First-principles data

Task: estimate the optB88-vdW//rev-vdW-DF2 result for the reaction Hf(CH3)2Cp2(g) + 2 SiH2Cl2(g) → HfSi(s) + 2 CpH(g) + SiHCl3(g) + 1/2 C2H4(g) + CH4(g) + HCl(g) (remark: this method missed its lab check, putting depositions too far uphill).
Answer: reaction energy (electronic) 1.49 eV, Gibbs reaction energy at 200 °C, all gases at 1 bar each -0.04 eV, Gibbs reaction energy at 300 °C, all gases at 1 bar each -0.37 eV and Gibbs reaction energy at 400 °C, all gases at 1 bar each -0.68 eV

Task: estimate the rev-vdW-DF2 result for the reaction 2 Ni(iPr-dad)2(g) + 9/2 [AlH(CH3)2]2(g) → Ni2Al3(s) + 6 AlH2(CH3)(g) + 12 CH3CCH(g) + 8 HCN(g) + 41/2 H2(g) (iPr-dad: 1,4-diisopropyl-1,4-diazabutadiene) (remark: this method missed its lab check, putting depositions too far uphill).
Answer: reaction energy (electronic) 49.42 eV, Gibbs reaction energy at 200 °C, all gases at 1 bar each 15.15 eV, Gibbs reaction energy at 300 °C, all gases at 1 bar each 9.30 eV and Gibbs reaction energy at 400 °C, all gases at 1 bar each 3.45 eV

Task: estimate the RPBE//rev-vdW-DF2 result for the reaction Ni(iPr-dad)2(g) + 42/5 chd(g) → Ni(s) + 42/5 C6H6(g) + 6 C2H4(g) + 4 HCN(g) + 52/5 H2(g) (chd: 1,3-cyclohexadiene, iPr-dad: 1,4-diisopropyl-1,4-diazabutadiene) (remark: this method missed its lab check, putting depositions too far uphill).
Answer: reaction energy (electronic) 5.65 eV, Gibbs reaction energy at 200 °C, all gases at 1 bar each -10.25 eV, Gibbs reaction energy at 300 °C, all gases at 1 bar each -12.95 eV and Gibbs reaction energy at 400 °C, all gases at 1 bar each -15.68 eV

Q: What does rev-vdW-DF2 give for the reaction 5 Mo((CH3)3CN)2(N(CH3)2)2(g) + 3/2 Si2Cl6(g) → Mo5Si3(s) + 10 CH3C(CH2)CH3(g) + 10 CH3NCH2(g) + 11/2 H2(g) + 5 N2(g) + 9 HCl(g) (remark: this method missed its lab check, putting depositions too far uphill)?
A: The reaction energy (electronic) is 23.30 eV, the Gibbs reaction energy at 200 °C, all gases at 1 bar each is -3.86 eV, the Gibbs reaction energy at 300 °C, all gases at 1 bar each is -8.72 eV and the Gibbs reaction energy at 400 °C, all gases at 1 bar each is -13.59 eV.